Simulation summary

We ran PBEsol on monoclinic Mn<sub>2</sub>Al<sub>5</sub>Cd<sub>7</sub> in No. 5 and found that its V/N is 17.9 Å³ per atom.
We ran MACE-MPA-0 (machine-learned potential) on orthorhombic SrCuGe<sub>3</sub> in No. 42 and found that its V/N is 20.8 Å³ per atom.
We ran PBEsol on TaMoW2B2 in Cmmm and found that its V/N is 12.4 Å³ per atom.
We ran r2SCAN+SOC on TiRhPtPd in P-1 and found that its V/N is 14.5 Å³ per atom.
We ran r2SCAN on monoclinic Y<sub>2</sub>ScNiZn<sub>2</sub> in No. 10 and found that its V/N is 20.1 Å³ per atom.
We ran rVV10 on rhombohedral GaSnTe in No. 166 and found that its V/N is 33.8 Å³ per atom.
When W2S5O in C2/m is calculated with PET-OMAD-S (machine-learned potential) (remark: doubtful: it relaxed to a cell whose proportions differ from the given one's by over 8%), the V/N is 24.5 Å³ per atom.
We ran EAM (force field) on MgZrPd2 in Fm-3m and found that its V/N is 18.3 Å³ per atom.
We ran PBEsol on monoclinic Sr<sub>2</sub>Pd<sub>4</sub>BiSb in No. 15 and found that its V/N is 23.4 Å³ per atom.
We ran LDA on monoclinic Na<sub>2</sub>ScSbS<sub>4</sub> in No. 10 and found that its V/N is 20.3 Å³ per atom.
When monoclinic V<sub>5</sub>Au in No. 10 is calculated with HSE06, the V/N is 13.7 Å³ per atom.
We ran r2SCAN on monoclinic Ti<sub>2</sub>IrSi<sub>2</sub> in No. 12 and found that its V/N is 14.9 Å³ per atom.
We ran r2SCAN+D3(BJ)-ATM on Mg3Ir2CuIn3 in P-62m and found that its V/N is 17.5 Å³ per atom.
When orthorhombic Mg<sub>4</sub>La<sub>4</sub>BiSb<sub>3</sub>O<sub>2</sub> in No. 38 is calculated with HSE06, the V/N is 23.5 Å³ per atom.
When Na3TeH in Pm-3m is calculated with r2SCANh, the V/N is 20.8 Å³ per atom.
We ran PBEsol on tetragonal La<sub>3</sub>Ni<sub>2</sub>N<sub>3</sub>Sb<sub>2</sub> in No. 139 and found that its V/N is 17.8 Å³ per atom.
We ran r2SCAN on Ga6NSb3As2 in Pm and found that its V/N is 23.6 Å³ per atom.
When triclinic Lu<sub>3</sub>Sc<sub>3</sub>Se<sub>4</sub>S<sub>4</sub> in No. 2 is calculated with PBEsol, the V/N is 21.6 Å³ per atom.
When Fe2NdSi2 in I4/mmm is calculated with PET-OMat-S (machine-learned potential), the V/N is 15.7 Å³ per atom.
We ran rev-vdW-DF2 on rhombohedral ScGeBiTe<sub>4</sub> in No. 160 and found that its V/N is 30.5 Å³ per atom.
We ran HSE06 on monoclinic strontium iron niobate in No. 14 (remark: not the ground state) and found that its V/N is 12.4 Å³ per atom.
We ran r2SCAN+rVV10 on cubic TiMo<sub>2</sub>Al in No. 216 and found that its V/N is 15.4 Å³ per atom.
We ran PBEsol on trigonal GaBAs<sub>2</sub> in No. 156 and found that its V/N is 17.9 Å³ per atom.
When trigonal RbKGeF<sub>6</sub> in No. 156 is calculated with r2SCAN+D3(BJ), the V/N is 14.5 Å³ per atom.